wurtzite AlN, Zn-on-Al substitution, charge 0, spin 1/2, about C3v symmetry, nucleus: Al with 4 N at 1.89 to 1.90 Å, 2.89 Å from the atom with the most spin / HSE06 / quadrupole coupling eQVzz/h of ²⁷Al 1.33 MHz / field-gradient asymmetry η 0.00 / net spin on the atom (in its Voronoi cell) -0.003 electrons / net s spin on the atom (in its PAW sphere) 0.001 electrons / net p spin on the atom (in its PAW sphere) -0.001 electrons / net d spin on the atom (in its PAW sphere) -0.001 electrons
α-Al2O3 (No. 167), defect pair of a N-on-O substitution and a Zn-on-Al substitution, charge -1, spin 1/2, about C1 symmetry, nucleus: Al with 5 O at 1.87 to 1.98 Å and 1 N at 1.88 Å, 1.88 Å from the atom with the most spin / PBEsol on HSE06 geometries / quadrupole coupling eQVzz/h of ²⁷Al -6.32 MHz / net spin on the atom (in its Voronoi cell) 0.003 electrons
HfZrO4 (No. 7), defect pair of an Al-on-Hf substitution and an Al-on-Zr substitution, polar orthorhombic phase, Hf and Zr in alternate (001) planes, charge -1, spin 1/2, about C1 symmetry, nucleus: Al with 6 O at 1.90 to 2.16 Å, part of the defect, 4.28 Å from the atom with the most spin / HSE06 (remark: this charge is never the stable one) / quadrupole coupling eQVzz/h of ²⁷Al 3.33 MHz / field-gradient asymmetry η 0.46 / net spin on the atom (in its Voronoi cell) 0.000 electrons
Si2N2O (Cmc21), Al on Si's site next to B on Si's site, charge 0, spin 1, about C1 symmetry, nucleus: Al with 1 O at 1.70 Å and 3 N at 1.81 to 1.93 Å, part of the defect, 1.93 Å from the atom with the most spin / PBEsol on HSE06 geometries / quadrupole coupling eQVzz/h of ²⁷Al 8.63 MHz / net spin on the atom (in its Voronoi cell) 0.001 electrons